DFT results

Crystal  Symmetry  Case  Method  ε$_s$
monoclinic SnGe$_2$Si$_3$N$_8$  Pm, no. 6  (010) plane strained biaxially by -2.4%  r²SCAN  10.0